Within r2SCAN meta-GGA, CaTiIr2Ga (space group I-4m2) is found to have a principal component of the electric field gradient at the iridium site of -19.7 ×10²¹ V/m², an EFG asymmetry parameter η at the Ir site of 0.70, a magnitude of the Ir quadrupole coupling constant of 389 MHz and a maximum iridium nuclear quadrupole resonance (NQR) frequency of 210 MHz. Within r2SCAN+rVV10, Sr2LaIr (space group Amm2) is found to have a principal component of the electric field gradient at the iridium site of -12.9 ×10²¹ V/m² and an EFG asymmetry parameter η at the Ir site of 0.33.